Computed values

## (0001)-oriented β-Si$_3$N$_4$ with 6.0 NH$_2$ and 6.0 NH surface species per nm², band of the antisymmetric N-H stretch of hydrogen-bonded NH2 bonded to Si (one mode per cell) at the reacting site after the step Mo(CO)6 → Mo(CO)5* + CO, 1.5 nm² surface cell
r2SCAN+rVV10 results
remark: such values missed their lab check in r2SCAN+rVV10; the product may have lower forms; rough for a hydrogen-bonded group
anharmonic frequency (Morse estimate): 3455 1/cm

## a-SiO$_2$ (4.1 OH/nm²), band of the O-H stretch of hydrogen-bonded OH bonded to Si (one mode per cell) at the reacting site after the step O-H* + O-HfCl3* → (O)2HfCl2* + HCl (earlier: HfCl4 binds at O-H and loses Cl as HCl), 1.5 nm² surface cell
r2SCAN+rVV10 results
remark: such values missed their lab check in r2SCAN+rVV10; one small patch, and a learned potential made the glass; the product may have lower forms; rough for a hydrogen-bonded group
anharmonic frequency (Morse estimate): 3337 1/cm

## OH-terminated α-Al$_2$O$_3$(0001) with 15.3 bridging OH nm⁻², band of the O-H stretch of weakly hydrogen-bonded OH bonded to two Al (the higher in wavenumber of 2 such; 2 modes per cell) at the reacting site after the step O-H* + MoOCl4 → O-MoOCl3* + HCl, 1.4 nm² surface cell
r2SCAN+rVV10 results
remark: such values missed their lab check in r2SCAN+rVV10; the product may have lower forms; rough for a hydrogen-bonded group
anharmonic frequency (Morse estimate): 3509 1/cm

## AlN(10$\bar{1}$0) with NH$_2$ and H coadsorbed one per site on all first-layer Al and N atoms respectively, band of the antisymmetric N-H stretch of weakly hydrogen-bonded NH2 bonded to Al (6 modes per cell) at the reacting site before the step N-H* + MoO2Cl2 → N-MoO2Cl* + HCl, 0.9 nm² surface cell
r2SCAN+rVV10 results
remark: rough for a hydrogen-bonded group
anharmonic frequency (Morse estimate): 3395 1/cm